Within DFT (r2SCAN), HT-TiPtGe [Pnma, no. 62] is found to have a Drude plasma energy ħΩ_p of 0.89 eV, an rms Fermi velocity ⟨v_F²⟩^(1/2) of 2.14 ×10⁵ m/s, an electrical resistivity times electron MFP of 140 ×10⁻¹⁶ Ω m², a lowest Drude plasma frequency of 0.78 eV, a highest plasma frequency ω$_{p}$ in any direction of 0.97 eV and a ρλ product along the best axis of 119 ×10⁻¹⁶ Ω m².

Within DFT (r2SCAN), Ni5Pd2Pt5 [C2/m] is found to have a Drude plasma energy ħΩ_p of 4.95 eV, an rms Fermi velocity ⟨v_F²⟩^(1/2) of 3.41 ×10⁵ m/s, an electrical resistivity times electron MFP of 8.88 ×10⁻¹⁶ Ω m², a lowest Drude plasma frequency of 4.61 eV, a highest plasma frequency ω$_{p}$ in any direction of 5.18 eV and a ρλ product along the best axis of 8.39 ×10⁻¹⁶ Ω m².

Within DFT (r2SCAN), LaRh$_{2}$In [P4/mmm, no. 123] is found to have a Drude plasma energy ħΩ_p of 3.01 eV, an rms Fermi velocity ⟨v_F²⟩^(1/2) of 5.53 ×10⁵ m/s, an electrical resistivity times electron MFP of 31.9 ×10⁻¹⁶ Ω m², a lowest Drude plasma frequency of 2.97 eV, a highest plasma frequency ω$_{p}$ in any direction of 3.03 eV and a ρλ product along the best axis of 31.3 ×10⁻¹⁶ Ω m².

Within DFT (r2SCAN), La$_{3}$Ag$_{2}$ [I4/mmm, no. 139] is found to have a Drude plasma energy ħΩ_p of 3.34 eV, an rms Fermi velocity ⟨v_F²⟩^(1/2) of 3.75 ×10⁵ m/s, an electrical resistivity times electron MFP of 17.5 ×10⁻¹⁶ Ω m², a lowest Drude plasma frequency of 1.53 eV, a highest plasma frequency ω$_{p}$ in any direction of 3.95 eV and a ρλ product along the best axis of 12.5 ×10⁻¹⁶ Ω m².

Er$_{5}$Co$_{2}$Te$_{2}$ [Cmcm, no. 63] was studied in DFT (r2SCAN), where its Drude plasma energy ħΩ_p equals 1.99 eV, its rms Fermi velocity ⟨v_F²⟩^(1/2) equals 2.75 ×10⁵ m/s, its electrical resistivity times electron MFP equals 37.3 ×10⁻¹⁶ Ω m², its lowest Drude plasma frequency equals 1.69 eV, its highest plasma frequency ω$_{p}$ in any direction equals 2.41 eV and its ρλ product along the best axis equals 27.2 ×10⁻¹⁶ Ω m².

Within DFT (r2SCAN), YbCdP$_{2}$O$_{7}$ [P-1, no. 2] is found to have a Drude plasma energy ħΩ_p of 1.11 eV, an rms Fermi velocity ⟨v_F²⟩^(1/2) of 1.19 ×10⁵ m/s, an electrical resistivity times electron MFP of 130 ×10⁻¹⁶ Ω m², a lowest Drude plasma frequency of 1.00 eV, a highest plasma frequency ω$_{p}$ in any direction of 1.17 eV and a ρλ product along the best axis of 118 ×10⁻¹⁶ Ω m².

BaLa4Se6 [Cmcm] was studied in r²SCAN+rVV10, where its Drude plasma energy ħΩ_p equals 2.14 eV, its rms Fermi velocity ⟨v_F²⟩^(1/2) equals 3.95 ×10⁵ m/s, its electrical resistivity times electron MFP equals 45.4 ×10⁻¹⁶ Ω m², its lowest Drude plasma frequency equals 0.43 eV, its highest plasma frequency ω$_{p}$ in any direction equals 2.75 eV and its ρλ product along the best axis equals 27.6 ×10⁻¹⁶ Ω m².

Within r²SCAN+rVV10, La6NTe5 [C2/m] is found to have a Drude plasma energy ħΩ_p of 2.66 eV, an rms Fermi velocity ⟨v_F²⟩^(1/2) of 3.57 ×10⁵ m/s, an electrical resistivity times electron MFP of 25.9 ×10⁻¹⁶ Ω m², a lowest Drude plasma frequency of 2.55 eV, a highest plasma frequency ω$_{p}$ in any direction of 2.84 eV and a ρλ product along the best axis of 23.7 ×10⁻¹⁶ Ω m².

Mo14NbSc [Cmmm] was studied in DFT (r2SCAN), where its Drude plasma energy ħΩ_p equals 5.89 eV, its rms Fermi velocity ⟨v_F²⟩^(1/2) equals 6.64 ×10⁵ m/s, its electrical resistivity times electron MFP equals 10.4 ×10⁻¹⁶ Ω m², its lowest Drude plasma frequency equals 5.64 eV, its highest plasma frequency ω$_{p}$ in any direction equals 6.19 eV and its ρλ product along the best axis equals 9.53 ×10⁻¹⁶ Ω m².

VMo$_{14}$Cr [P4/mmm, no. 123] was studied in DFT (r2SCAN), where its Drude plasma energy ħΩ_p equals 6.57 eV, its rms Fermi velocity ⟨v_F²⟩^(1/2) equals 6.86 ×10⁵ m/s, its electrical resistivity times electron MFP equals 8.77 ×10⁻¹⁶ Ω m², its lowest Drude plasma frequency equals 6.53 eV, its highest plasma frequency ω$_{p}$ in any direction equals 6.60 eV and its ρλ product along the best axis equals 8.71 ×10⁻¹⁶ Ω m².

Ti$_{2}$NbPtN [P4/mmm, no. 123] was studied in DFT (r2SCAN), where its Drude plasma energy ħΩ_p equals 3.63 eV, its rms Fermi velocity ⟨v_F²⟩^(1/2) equals 3.60 ×10⁵ m/s, its electrical resistivity times electron MFP equals 15.0 ×10⁻¹⁶ Ω m², its lowest Drude plasma frequency equals 3.42 eV, its highest plasma frequency ω$_{p}$ in any direction equals 4.01 eV and its ρλ product along the best axis equals 12.1 ×10⁻¹⁶ Ω m².

ordered AuGa$_{0.5}$Al$_{1.5}$ [P-4m2, no. 115] was studied in DFT (r2SCAN), where its Drude plasma energy ħΩ_p equals 7.54 eV, its rms Fermi velocity ⟨v_F²⟩^(1/2) equals 11.8 ×10⁵ m/s, its electrical resistivity times electron MFP equals 10.8 ×10⁻¹⁶ Ω m², its lowest Drude plasma frequency equals 7.22 eV, its highest plasma frequency ω$_{p}$ in any direction equals 7.70 eV and its ρλ product along the best axis equals 10.3 ×10⁻¹⁶ Ω m².